Simulation summary

| compound | symmetry | case | theory | remark | result |
|---|---|---|---|---|---|
| GaAlAs2 (P-4m2) at a substitutional Zn doping level of 1.4×10²¹/cm³ (12.5% of Al positions) | - | ordered alloy, periodic array of neutral dopants, at the undoped r2SCAN lattice, no spin-orbit coupling | LAK on r2SCAN geometries | the same calculation in HSE06 missed its lab check | rise of the absorption edge (undoped host with as many holes in rigid bands) 0.330 eV; optical effective mass (undoped host with as many holes in rigid bands) 0.526 m_e; unscreened plasma energy (undoped host with as many holes in rigid bands) 1.89 eV |
| Be | P63/mmc | in tension along [2-1-10], other stresses relaxed | DFT-PBEsol | - | true tensile stress (at 1% tensile strain) 2.99 GPa; true tensile stress (at 2.5% tensile strain) 6.97 GPa; true tensile stress (at 5% tensile strain) 12.5 GPa; true tensile stress (at 7.5% tensile strain) 16.6 GPa; true tensile stress (at 10% tensile strain) 19.6 GPa; true tensile stress (at 12.5% tensile strain) 21.1 GPa |